[r2SCAN] AuSn4Sb2(100) surface (C2/m), 11.9 Å thick: surface energy = 0.4 J/m2